First-principles data

crystal & symmetry & case & method & remark & result \\
\hline
In$_{3}$Li$_{3}$Se$_{4}$SiTe$_{4}$ & #3 & - & r2SCAN+rVV10 & - & shear modulus 13 GPa; Young's modulus 34 GPa \\
KP$_{4}$Pa$_{2}$Sc & #166 & (0001)-oriented surface & DFT-r2SCAN & - & work function 1.6 eV \\
AlNiO$_{2}$ & #12 & (10$\bar{1}$)-oriented surface & DFT-r2SCAN & on (10−1), with the saddle 0.46 eV below the gas & barrier to splitting gaseous H2O in r2SCAN 0.00 eV \\
C2AS & #19 & - & r2SCAN+U, at the ground state's structure & - & estimated depth of Ce³⁺'s 5d level below the conduction band 0.83 eV \\
Au$_{3}$Te$_{4}$V & #215 & (100)-oriented surface & r2SCAN+rVV10 & - & ionization energy 4.4 eV \\
Rb2CdO2 & Pbcn & - & DFT-r2SCAN & - & bulk modulus 43 GPa \\
P$_{2}$SiSr & #122 & Rb$_\text{Sr}$ & the study of a defect (r2SCAN, against HSE06's band edges) & - & defect's formation energy in mid-gap, under the growth that favours it 0.47 eV \\
Cl$_{2}$Hg$_{2}$O & #2 & scheme: MBD-FI, parts: layers & HSE06 without dispersion (on r2SCAN+D4's structures) & - & exfoliation energy in HSE06 without a dispersion term 1.6 meV/Å² \\
AlHf$_{3}$NiPdPtSbSn & #8 & - & DFT-HSE06 & - & calculated least direct gap 1.05 eV; calculated band gap with spin-orbit coupling 0.74 eV \\
CSr$_{6}$ & #62 & - & r2SCAN+D3 & - & shear modulus 8 GPa; Young's modulus 21 GPa \\
Al$_{10}$W$_{3}$Zn$_{5}$ & #150 & (0001)-oriented surface, slab: large & RPBE & - & adsorption energy of H by RPBE -0.40 eV \\
magnesium chloride & #136 & (110)-oriented surface & DFT-r2SCAN & - & surface energy 0.2 J/m2 \\
STa$_{2}$ & #129 & - & r2SCAN+rVV10 & - & net magnetic moment 0.0 μB/atom \\
Sn6Hg5Cu12BPSe18S5 & P1, #1 & - & r2SCANh & - & density 6.16 g/cm³; energy above competing phases 50 meV/atom \\
AsSTa$_{8}$ & #12 & - & DFT-r2SCAN & - & volume 18 Å³/atom \\
Ca$_{2}$Mo$_{3}$O$_{8}$ & #160 & - & HSE06 (on a learned potential's structures, which DFT didn't relax again where its forces were small, with any size correction from that potential's own relaxations, and in HSE06's lattice) & - & migration barrier for interstitial Cu along the easiest path, by HSE06 2.32 eV \\